Simulation summary

When Cu2InAlTe4 (I-4) is calculated with DFT-PBEsol, the CBM effective mass is 0.06 m0.